Calculated properties

| crystal | space group | case | theory | remark | result |
|---|---|---|---|---|---|
| In2Al3P2Sb3 | Cm, No. 8 | neutral vacant indium site (next to 4 P), 30-atom cell | MS-PBEl | doubtful: the moment doesn't fit the electron count, so bands are partly filled on this k-mesh | total spin magnetic moment of the cell 1.225 μB; highest spin magnetic moment among all atomic sites 0.288 μB |
| TaSnPtS6 | Cm, No. 8 | freestanding sheet, 1 layer | DFT-r2SCAN | - | electronic density of states near the Fermi level (within about 0.2 eV) 0.390 states/eV per atom |
| Zn2SnGeAs4 | I-4, No. 82 | silicon substitutional on tin, 1 in 5 | SevenNet-0 (machine-learned potential) | - | energy of substitution 0.06 eV |
| FeNbGe2 | P4/nmm | (100) surface, 5.4 Å film | DFT-HSE06 | - | magnetic moment per atom 0.67 μB/atom |